C15 Au2Pb, biaxially strained by -0.5% in the (001) plane by DFT-r2SCAN (remark: without LO-TO splitting) → top zone-centre optical mode 176 cm-1